DD-PBE0 on HSE06 geometries predicts that Ba on Hf's site next to interstitial Cu in monoclinic HfO2 (P21/c) (charge +1, spin 1, about C1 symmetry) has a net spin on all the Ba atoms of 0.02 electrons, a net spin on all the Cu atoms of 0.62 electrons, a net spin on all the Hf atoms of -0.03 electrons and a net spin on all the O atoms of 1.39 electrons.
rev-vdW-DF2 gives the reaction Ru(chd)(CO)3* → Ru(cyclo[CH2CHCHCHCHCH])(CO)3* + H* on Al-terminated RuAl(100) precovered with 1.2 chd per nm² (1.61 nm² cell, chd: 1,3-cyclohexadiene) (remark: this method missed its lab check on clean surfaces' barriers; any barrier to entering the layer is left out) an energy of the transition state relative to the gas-phase reactant of -0.15 eV.
r²SCAN+rVV10//rev-vdW-DF2 predicts that acac loss from adsorbed Zn(C2H5)(acac), giving Zn(C2H5)* + acac*, on Pt(111) (acac: acetylacetonate) (remark: the same calculation in rev-vdW-DF2 missed its lab check; a bond is so stretched that an adsorbate may be little more than its pieces; a pose with a barely broken bond is lower) has an activation barrier from the adsorbed reactant of 0.91 eV.
r²SCAN+rVV10 gives ZrO2:Ga (Pca2₁, 6.25% cation-site substitution, 1.56% of O sites vacant for charge balance) (film constrained in plane to the (001) net of the polar phase, biaxially strained by -3%, own lowest-energy orientation, alloy modeled by one Zr30Ga2O63 SQS) (remark: not checked against measurements) a computed band gap (counting any defect levels) of 4.02 eV.
r²SCAN on r²SCAN+rVV10 geometries predicts that a surface O atom (bonded to H and 3 Y; 0.6 Å below the adsorbate-free surface's top heavy atom) beside reacted hexafluoroacetylacetone (enol) (split into C5HF6O2 (on Y) and H (on O)) on hydroxylated (111) surface of bixbyite-type Y2O3 with a bridging OH coverage of 3.1 nm⁻² (surface coverage 0.52 nm⁻²) (remark: other products may be lower) has a Bader charge of O (ground state) of -1.41 e and a Bader charge of O (with the core hole, counting its charge) of -0.88 e.
r²SCAN-D4/SMD//B3LYP-D4 gives H2O2/HCl-mediated oxidation of the Ge-Ge bond of GeH(OH)2-GeH3 (cluster model for Ge) in water (3 additional explicit water molecules, 1 M preassociated etchant, stepwise oxidation) (remark: this method missed its lab check) a Gibbs energy of the reactant complex relative to the separated reactants (25 °C) of 4.0 kJ/mol, a Gibbs energy of the first transition state relative to the separated reactants (Ge-O forms and 2 H transfers, 25 °C) of 57.2 kJ/mol, a Gibbs energy of the intermediate relative to the separated reactants (adduct, 25 °C) of 33.1 kJ/mol, a Gibbs energy of the second transition state relative to the separated reactants (Ge-O forms, Ge-Ge breaks, O-O breaks and H transfer, 25 °C) of 73.2 kJ/mol and a Gibbs energy of the product complex relative to the separated reactants (25 °C) of -373.2 kJ/mol.
HSE06 predicts that Sc substituting for Zr neighboring Ta substituting for Zr in monoclinic zirconium dioxide (P21/c, no. 14) (charge state +1, total spin 1/2, approximate point group C1) has a net spin on all the O atoms of 1.04 electrons, a net spin on all the Sc atoms of -0.01 electrons, a net spin on all the Ta atoms of 0.00 electrons and a net spin on all the Zr atoms of -0.03 electrons.
r²SCAN+rVV10 on rescaled rev-vdW-DF2 geometries predicts that phosphorus interstitial in the subsurface region of Nb(110) (P in its lowest-energy position at 2.15–4.3 Å depth, 1.6 atoms nm⁻²) (remark: the same calculation in rev-vdW-DF2 missed its lab check on pure metals) has an absorption energy (P taken from gaseous PH3 minus 3/2 H2, negative if exothermic) of -0.38 eV and an energy relative to P on the surface of 1.97 eV.
r2SCAN predicts that Ga diffusion via vacancies in MoP (molybdenum phosphide) (P-6m2, no. 187) (occupying the P lattice site, associated with a missing P atom) (remark: not checked against measurements) has a solute-vacancy binding energy (positive if they attract) of 0.00 eV.
harmonic transition-state theory on RPBE//rev-vdW-DF2 predicts that the surface reaction SiH2Cl2* → SiHCl2* + H* over IrSi(011), Si-terminated, axes b < a < c, with a preadsorbed F density of 5.1 per nm² (slab area 1.57 × 10⁻¹⁴ cm² per cell) (remark: it may split as it lands; the reactant is unbound in this method, so this means little) has a log10 of the forward rate constant in s⁻¹ (200 °C) of 9.5, a log10 of the forward rate constant in s⁻¹ (300 °C) of 9.9 and a log10 of the forward rate constant in s⁻¹ (400 °C) of 10.2.
r²SCAN+rVV10//rev-vdW-DF2 predicts that the reaction CH3CH2OH* → CH2CH2OH* + H* on Mo(110) precovered with 2.7 CH2CHCH2 per nm² (1.12 nm² cell) (remark: the same calculation in rev-vdW-DF2 missed its lab check on clean surfaces' barriers; any barrier to entering the layer is left out) has an energy of the transition state relative to the gas-phase reactant of -0.10 eV.
RPBE//rev-vdW-DF2 predicts that the reaction Al(CH2CHCH2)* → Al* + CH2CHCH2* on Al-terminated NiAl(100) (remark: this method puts whole depositions too far uphill) has a reaction energy (each species adsorbed separately) of -0.96 eV.